Within ωB97M-V//ωB97X-D3(BJ), the gas-phase dissociation MoO(OMe)⁻ → MoO + OCH3⁻ (remark: not checked against measurements) is found to have an E_diss at 0 K of 4.04 eV.
Within ωB97M-V//ωB97X-D3(BJ), the gas-phase dissociation GeHMeCl2⁺ → GeMeCl2⁺ + H (remark: not checked against measurements) is found to have an E_diss at 0 K of 0.48 eV.